DFT results

yttrium zinc manganese oxide (Y2ZnMnO6) [No. 14] was studied in HSE, where its electronic permittivity equals 4.95, its refractive index equals 2.23, its birefringence equals 0.052, its reflectance below the gap equals 0.144 and its electronic polarisability equals 14.9 Å³ per formula unit.

Within r²SCAN+rVV10, Sr3Te2Se [No. 164] (300 K) is found to have a cubic forces at classical thermal displacements percent of harmonic of 20, a four phonon percent of heat carrying phonons scattering of 14 and a tunnelling percent of conductivity of 2.